Simulation summary

## RbLiZrF6 in No. 149
HSE06+BSE results
ground-state direct-exciton binding energy: 3.890 eV
lowest bright exciton energy: 6.322 eV
index of refraction n at a wavelength of 589 nm accounting for electron-hole attraction: 1.496

## LaSbO3 in R3m
HSE06+BSE results
remark: doubtful
ground-state direct-exciton binding energy: 0.559 eV
lowest bright exciton energy: 4.209 eV
index of refraction n at a wavelength of 589 nm accounting for electron-hole attraction: 2.071

## YFI2 in P63/mmc
HSE06+BSE results
ground-state direct-exciton binding energy: 0.512 eV
lowest bright exciton energy: 3.101 eV
index of refraction n at a wavelength of 589 nm accounting for electron-hole attraction: 2.300

## Rb2HfBr6 in No. 225, on the lattice of Rb2HfCl6
HSE06+BSE results
ground-state direct-exciton binding energy: 1.008 eV
lowest bright exciton energy: 3.550 eV
index of refraction n at a wavelength of 589 nm accounting for electron-hole attraction: 2.174

## anticotunnite Li2O
HSE06+BSE results
ground-state direct-exciton binding energy: 0.950 eV
lowest bright exciton energy: 6.572 eV
index of refraction n at a wavelength of 589 nm accounting for electron-hole attraction: 1.808
measured: Li2O (Fm-3m): refractive index = 1.644 (at 589.3 nm, 293 K)

## RbC in No. 71
HSE06+BSE results
ground-state direct-exciton binding energy: 1.654 eV
lowest bright exciton energy: 3.562 eV
index of refraction n at a wavelength of 589 nm accounting for electron-hole attraction: 1.771

## Ra2YBiO6 in C2/m
HSE06+BSE results
ground-state direct-exciton binding energy: 0.712 eV
index of refraction n at a wavelength of 589 nm accounting for electron-hole attraction: 2.213

## rhombohedral BN, -1% uniaxial strain along [11-20]
HSE06+BSE results
ground-state direct-exciton binding energy: 0.827 eV
lowest bright exciton energy: 5.190 eV
index of refraction n at a wavelength of 589 nm accounting for electron-hole attraction: 2.204
measured: unstrained BN (4-coordinated): refractive index = 2.117 (at 589 nm); unstrained BN (hBN, P63/mmc): exciton binding energy = 149 meV, or 0.149 eV (single crystal, optical absorption and cathodoluminescence)